Task: estimate the LAK on r²SCAN geometries result for an O atom (bonded to 1 In and 3 Zn; 2.83 Å from the defect) at an O vacancy holding one H (charge -1; as H on metal; the missing O was bonded to 3 In and 1 Zn; nearest metals In at 2.2 Å, In at 2.2 Å, Zn at 2.3 Å, In at 2.3 Å and In at 3.1 Å) in non-crystalline In-Zn oxide of metal composition In:Zn = 1:2 (remark: such values missed their lab check; a learned potential made the glass; it may ionize in a larger cell; metals trap two of the electrons, and in HSE06 such forms are almost never as stable as charge +1).
Answer: ¹⁷O NMR quadrupolar coupling parameter C_Q 1.15 MHz

Task: estimate the DFT (r2SCAN) result for interstitial B in Si2CN4 (space group Aea2) (remark: this charge state isn't settled).
Answer: nearest-neighbour B–N distance, charge state +3 1.45 Å

Task: estimate the optB86b-vdW on r²SCAN geometries result for the Fe interstitial in rhodium monosilicide (space group Pnma, No. 62) (remark: not checked against measurements).
Answer: solution energy of Fe relative to bulk Fe 1.98 eV

Task: estimate the PBE0-D3(BJ)//ωB97X-D3(BJ) result for the product complex (PC) for the abstraction MoCl4(g) + SiCl3(g) → MoCl3(g) + SiCl4(g) (quartet electronic state) (remark: not checked against measurements).
Answer: enthalpy relative to the separated reactants at 298 K -125.4 kJ mol⁻¹

Task: estimate the hybrid DFT (HSE06) result for the F dopant at the O site of amorphous In-Zn-O with cation ratio In:Zn = 1:1 (original O-site coordination: 1 Zn + 2 In at 1.95, 2.05 and 2.11 Å, respectively) (remark: a learned potential made the glass; not checked against measurements; one site in one model; includes a lasting rearrangement of the glass).
Answer: Fermi level, counted upwards from the conduction band minimum, at which the ion takes two electrons and parts into a neutral O vacancy and a distant ion (charge +1) 0.80 eV

Q: What does DFT (r2SCAN) give for a freestanding 2.14-nm-thick (001)-oriented thin film of Al3Ru2 (space group I4/mmm, No. 139) (15 atomic layers thick, Al surface and Ru subsurface layers on each side, 1.26 Å apart before relaxation) (remark: this method missed its lab check on elements' work functions)?
A: The work function Φ is 3.29 eV.

Task: estimate the RPBE on rescaled r²SCAN geometries result for the C interstitial in rhenium (space group P63/mmc, No. 194) (most favorable site, C 6-fold coordinated to Re, μ_C referenced to CH4 consumed and H2 formed) (remark: the same calculation in r2SCAN missed its lab check on heats of solution).
Answer: solution energy E_sol excluding zero-point energy 1.62 eV and ZPE-corrected solution energy (ZPE from r2SCAN) 1.10 eV

Q: What does HSE06 on r²SCAN geometries give for the Al primary knock-on atom (PKA) in aluminium trifluoride (α-AlF3 structure, bonded to 6 F, 176-atom supercell at 0 K, recoil about 3° from [0001] and 52° from the nearest bond direction, passing 1.4 Å from the F atom 1.1 Å ahead, single trajectory at a 9.09 eV recoil) (remark: not checked against measurements)?
A: The E_stored (relaxed defect configuration) is 5.42 eV.

Q: What does harmonic transition-state theory on r²SCAN+rVV10//rev-vdW-DF2 give for CH3C(CH2)2NH2* dissociation to CH3C(CH)(CH2)NH2* + H* at the (111) surface of platinum (remark: the same calculation in rev-vdW-DF2 missed its lab check on barriers)?
A: The log10 of the forward rate coefficient in s⁻¹ at 200 °C is 1.0, the log10 of the forward rate coefficient in s⁻¹ at 300 °C is 3.1, the log10 of the forward rate coefficient in s⁻¹ at 400 °C is 4.6 and the log10 of the backward rate constant in site⁻¹ s⁻¹ at 300 °C and unit coverages is 6.8.

Task: estimate the DFT (r2SCAN) result for an In-for-Al substitution in Al3Ni2 (space group P-3m1, No. 164) (most stable of the symmetry-inequivalent sites) (remark: not checked against measurements).
Answer: solution energy of In relative to bulk In and bulk Al 0.99 eV

Task: estimate the HSE06 on r²SCAN geometries result for a Zn atom (bonded to 4 O; 2.90 Å from the defect) at interstitial H (charge +1; as a hydroxyl; nearest metals Zn at 2.4 Å, Zn at 2.6 Å, Zn at 2.6 Å, Zn at 2.8 Å and Zn at 2.9 Å) in non-crystalline In-Zn oxide of metal composition In:Zn = 1:5 (remark: such values missed their lab check; a learned potential made the glass; includes a lasting rearrangement of the glass).
Answer: ⁶⁷Zn quadrupolar coupling constant C_Q 35.5 MHz

Task: estimate the DFT (r2SCAN) result for a Ga atom (bonded to 5 O; 3.94 Å from the defect) at an O vacancy holding two H (charge 0; as two H on metals; the missing O was bonded to 3 Ga; nearest metals Ga at 1.9 Å, Ga at 2.0 Å, Ga at 2.1 Å, Ga at 3.7 Å and Ga at 3.9 Å) in amorphous In-Ga oxide (In:Ga = 1:5) (remark: such values missed their lab check; a learned potential made the glass).
Answer: ⁷¹Ga quadrupolar coupling constant C_Q -14.4 MHz and quadrupolar asymmetry 0.81

Task: estimate the binary-encounter-Bethe (BEB) theory on G0W0 levels//ωB97X-D3(BJ) result for gaseous LuCl2 (name: lutetium dichloride) (remark: not checked against measurements).
Answer: maximum total ionisation cross section by electron impact 11.6 Å² and peak position of the electron-impact ionization cross section 70 eV

Q: What does DFT (r2SCAN) give for an O atom (bonded to 4 Zn; 3.57 Å from the defect) at an O vacancy (charge +2; the missing O was bonded to 1 In and 2 Zn; nearest metals Zn at 2.2 Å, In at 2.2 Å, Zn at 2.2 Å, Zn at 2.5 Å and Zn at 2.8 Å) in non-crystalline In-Zn oxide of metal composition In:Zn = 1:3 (remark: such values missed their lab check; a learned potential made the glass)?
A: The ¹⁷O NMR quadrupolar coupling parameter C_Q is 2.36 MHz and the quadrupolar asymmetry is 0.36.

Task: estimate the DFT (r2SCAN) result for the Li interstitial neighboring a C-for-Si substitution in alpha-quartz silicon(IV) oxide (lowest-energy configuration for each charge state) (remark: the supercell may bias an open shell's anisotropy; not checked against measurements).
Answer: lowest eigenvalue of the elastic dipole tensor in charge state 0 (positive for lattice expansion) -5.4 eV, second-largest principal component of the elastic dipole tensor for charge state 0 (positive if the defect expands the lattice) -2.7 eV and largest principal value of the elastic dipole tensor in charge state 0 (positive for lattice expansion) 9.0 eV

Q: What does binary-encounter-Bethe (BEB) theory on G0W0 levels//ωB97X-D3(BJ) give for gaseous BMeCl (name: chloro(methyl)boron) (remark: not checked against measurements)?
A: The ionization rate constant Kiz for Maxwellian electrons at Te = 2 eV is 2.8e-16 m³/s, the ionization rate constant Kiz for Maxwellian electrons at Te = 3 eV is 2e-15 m³/s, the ionization rate constant Kiz for Maxwellian electrons at Te = 5 eV is 1.2e-14 m³/s and the ionization rate constant Kiz for Maxwellian electrons at Te = 10 eV is 6.1e-14 m³/s.